orthorhombic ZrTiSi<sub>2</sub> [Pmn2<sub>1</sub>]
functional: PET-OMat-S (machine-learned potential)
formation energy: -0.8 eV/atom

L21 VCo<sub>2</sub>Sn
functional: LDA
largest spin moment on one atom: 0.857 μB